Simulation summary

When C_i near the SiO2/4H-SiC(1-100) interface (0.9 Å into the 4H-SiC from interface 1, bonded to 3 C at charge +2, bonded to 3 C + 1 Si at charge -2) is calculated with TASK (remark: one site in one model; one charge is only metastable; includes a wider rearrangement of the stack; the defect moves or rebonds away from this site; the same calculation in HSE06 missed its lab check), the ε(-1/-2) − E_VBM, 4H-SiC is 3.11 eV.